Crystal; Case; Theory; Remark; Result
gas-phase reaction AsH2Br → AsH + HBr; -; ωB97M(2)//PBE0-D3(BJ); not checked against measurements; reaction enthalpy change, ΔH_rxn (298 K) 186.4 kJ mol⁻¹
gas-phase reaction Sc(NiPr2)3 → ScH(NiPr2)2 + iPrN=CMe2; -; PBE0-D3(BJ); not checked against measurements; "reaction enthalpy change, ΔH_rxn (298 K) 180.0 kJ mol⁻¹; reaction entropy at a temperature of 298 K and a pressure of 1 bar 227 J/(mol K)"
the gas-phase abstraction Ir(acac)(CO)2 + OH → Ir(CH3C(O)CHC(CH2)O)(CO)2 + H2O; acac: acetylacetonate; PBE0-D3(BJ)//ωB97X-D3(BJ); the same calculation in ωB97M-V missed its lab check on transition metals' reaction enthalpies; enthalpy change from reactants to products at 298 K -99.4 kJ mol⁻¹
the gas-phase oxidative addition Rh(acac) + CH3OH → RhH(CH3O)(acac); acac: acetylacetonate; PBE0-D3(BJ)//ωB97X-D3(BJ); "the same calculation in ωB97M-V missed its lab check on transition metals' reaction enthalpies; a ground state's spin is unsure"; enthalpy change from reactants to products at 298 K -103.3 kJ mol⁻¹